| formula | space group | system | method | work function [eV] |
|---|---|---|---|---|
| B4Pd7 | C2/c | (3 1 -1) facet | r2SCAN | 4.5 |
| RuSn4Sr | I4/mcm | (0 0 1) facet | r2SCAN | 1.6 |